{"compound": "Ti3AuAl2(010) surface", "space_group": "Cmmm", "system": "17.6 Å thick", "method": "DFT (r2SCAN)", "avg. NN distance r_NN [Å]": 2.747, "film thickness measured between the outermost atomic centers [Å]": 15.73, "minimum atomic pair distance r_min [Å]": 2.722}
{"compound": "strontium lutetium oxide (SrLu2O4)", "space_group": "Cmcm", "system": "Kr_i⁰ center, supercell size: 28 atoms", "method": "SCAN0", "theoretical widest gap in the density of states around E_F [eV]": 4.782, "theoretical E_gap (HOMO-LUMO) [eV]": 4.782}